DFT results

In2AlAs3 in I-4m2, no. 119, (100) surface, 4.3 Å film
functional: HSE06@PBE
calculated lowest direct band-gap energy E_dir: 2.194 eV